Calculated properties

compound & case & functional & remark & hopping barrier to a neighbouring vacant Mo site [eV] \\
\hline
substitutional Al on the Mo site in amorphous MoN & averaged over sites & RPBE on r²SCAN geometries & not checked against measurements; a learned potential made the glass; sites were chosen for an easy hop of the host's atom & 0.77 \\
Ta on Mo's site in amorphous MoN & mean over sites & DFT-r2SCAN & not checked against measurements; a learned potential made the glass; sites were chosen for an easy hop of the host's atom & 1.03 \\
substitutional Ir on the Mo site in amorphous Mo$_2$C & averaged over sites & PBEsol on r²SCAN geometries & not checked against measurements; a learned potential made the glass; sites were chosen for an easy hop of the host's atom & 0.84 \\
Ag on Mo's site in amorphous MoN & mean over sites & DFT-r2SCAN & not checked against measurements; a learned potential made the glass; other atoms move most in some hops; some hops end in hardly any well; only 2 sites gave a value; sites were chosen for an easy hop of the host's atom & 0.34 \\